Computed values

Compound  Space group  Method  Volume [Å3/atom]
InSiAs  Imm2  r2SCAN+rVV10  25.1